DFT results

compound & space group & case & functional & IP [eV] \\
\hline
MgPbSSe & P-6m2, #187 & (11-20) surface plane, d_slab = 5.9 Å & GGA-PBEsol & 4.91 \\
Na2TlPS4 & I-42m & (100) surface, 3.5 Å film & DFT-LDA & 5.51 \\
SrYAgSTe2 & Cmcm, #63 & (010) surface plane, d_slab = 7.1 Å & GGA-PBEsol & 3.67 \\
Ag2SnS2Te & Cmc21, #36 & (100) surface plane, d_slab = 6.1 Å & r²SCAN & 5.69 \\
Ba2CaB2S6 & C2/m & (100) surface, 14.9 Å film & r²SCAN & 4.45 \\
SrPb2Te3 & P-3m1 & (11-20) surface, 4.6 Å film & sX-LDA & 5.28 \\
KTlCu2Cl4 & I222, #23 & (100) surface plane, d_slab = 11.0 Å & WC & 6.01 \\
BaNCOI & Pnma & (001) surface, 5.9 Å film & HSE12s & 7.19 \\